{"compound": "NbAu", "space_group": "Pmma", "system": "cell parameters taken from NbPt", "method": "DFT (PBEsol)", "total EPC strength λ": 0.337, "mean free path of electrons at 300 K [nm]": 7.182}
{"compound": "Ti2AlN", "space_group": "P63/mmc", "system": "sheared by +1.12% between the [0001] and [11-20] axes", "method": "DFT (r2SCAN)", "total EPC strength λ": 0.281, "mean free path of electrons at 300 K [nm]": 8.088}
{"compound": "Sr2CuZn", "space_group": "Amm2", "system": "on the lattice of Sr2IrZn", "method": "DFT (PBEsol)", "total EPC strength λ": 0.274, "mean free path of electrons at 300 K [nm]": 9.066}
{"compound": "delafossite PtCoO2", "method": "DFT (PBEsol)", "remark": "doubtful: the k-mesh, or the interpolation on it, may be too coarse", "total EPC strength λ": 0.075}
{"compound": "CoAl4", "space_group": "I4/mmm", "system": "sheared by +1.12% between the [110] and [001] axes", "method": "DFT (r2SCAN)", "total EPC strength λ": 0.312, "mean free path of electrons at 300 K [nm]": 13.55}
{"compound": "BaCa", "space_group": "Pmmn", "system": "cell parameters taken from BaSr", "method": "DFT (r2SCAN)", "remark": "doubtful", "total EPC strength λ": 0.248, "mean free path of electrons at 300 K [nm]": 5.760}
{"compound": "CaAg2", "space_group": "Imma", "method": "DFT (PBEsol)", "total EPC strength λ": 0.179, "mean free path of electrons at 300 K [nm]": 20.68}
{"compound": "HfRhPtPd", "space_group": "Pmmm", "method": "DFT (r2SCAN)", "total EPC strength λ": 0.310, "mean free path of electrons at 300 K [nm]": 7.712}
{"compound": "rock salt hafnium carbide", "space_group": "Fm-3m", "method": "DFT (r2SCAN)", "total EPC strength λ": 0.194, "mean free path of electrons at 300 K [nm]": 23.62}
{"compound": "V6CN5", "space_group": "Amm2", "method": "DFT (r2SCAN)", "total EPC strength λ": 0.191, "mean free path of electrons at 300 K [nm]": 13.43}
{"compound": "W2AgRh", "space_group": "Pmm2", "system": "cell parameters taken from W2IrRh", "method": "DFT (PBEsol)", "total EPC strength λ": 0.478, "mean free path of electrons at 300 K [nm]": 5.256}
{"compound": "OsO2", "space_group": "P42/mnm", "system": "+5.4% shear strain between [110] and [001]", "method": "DFT (r2SCAN)", "total EPC strength λ": 0.348, "mean free path of electrons at 300 K [nm]": 9.333}
{"compound": "W3V", "space_group": "Fm-3m", "method": "DFT (PBEsol)", "total EPC strength λ": 0.193, "mean free path of electrons at 300 K [nm]": 22.52}
{"compound": "Y2InAl", "space_group": "Amm2", "method": "DFT (r2SCAN)", "total EPC strength λ": 0.400, "mean free path of electrons at 300 K [nm]": 3.884}
{"compound": "dicobalt carbide", "space_group": "Pnnm", "method": "DFT (PBEsol)", "total EPC strength λ": 0.149, "mean free path of electrons at 300 K [nm]": 9.573}
{"compound": "VB3", "space_group": "C2/m", "method": "DFT (r2SCAN)", "total EPC strength λ": 0.206, "mean free path of electrons at 300 K [nm]": 18.09}